Computed values

harmonic transition-state theory on RPBE//rev-vdW-DF2 predicts that the reaction IrCp(CO)2* → IrCp(CO)* + CO* on Ir(211) precovered with 7.7 CO per nm² (1.82 nm² cell) (remark: may be too fast, as any rise to the separated fragments isn't counted) has a log10 of the reactive sticking probability at 300 °C, assuming no blocking by the layer of -14.0.